DFT results

hybrid DFT (HSE06) run on Al2Cu2Se3Te(110) slab [C2, #5], Te termination above Al, from the bulk band edges finished: ionization energy = 5.78 eV